Simulation summary

| Crystal | Case | Theory | Remark | Result |
|---|---|---|---|---|
| (101)-oriented alpha-cristobalite SiO₂ with 4.9 Q3 Si-OH surface sites per nm² | band of the antisymmetric Si-O stretch of O bonded to two Si (one mode per cell) at the reacting site before the step O-SiMe3* + ZrCp(NMe2)3 → O-Zr(C5H5)(NMe2)2* + SiMe3(NMe2) (earlier: SiMe3(NMe2) binds at O-H and loses NMe2 as HNMe2), A_cell = 1.6 nm² | DFT (PBEsol) | such values missed their lab check in r2SCAN+rVV10 | harmonic vibrational frequency 1055 cm⁻¹ |
| H/Si(100)-(2×1) at 1 ML coverage (one H on each dimerized Si) | band of the Si-C stretch of CH2 bonded to C and Si (one mode per cell) at the reacting site after the step Si-H* + Si(nPr)Cl3 → Si-Si(nPr)Cl2* + HCl, A_cell = 1.2 nm² | r²SCAN+rVV10 | the product may have lower forms | harmonic vibrational frequency 737 cm⁻¹; harmonic vibrational frequency upon H-to-D isotopic substitution 662 cm⁻¹ |